{"formula": "SiH3(NMe2) adsorbed on bare anatase TiO2(101)", "case": "adsorbed without dissociation, 0.86/nm²", "xc": "r²SCAN+rVV10", "shortest N_ads–Ti_surf bond distance [Å]": 2.36, "largest change in d(Si–N) from the free to the adsorbed molecule [Å]": 0.071, "largest change in d(C–N) from the free to the adsorbed molecule [Å]": 0.035, "largest change in d(Si–H) from the free to the adsorbed molecule [Å]": -0.012}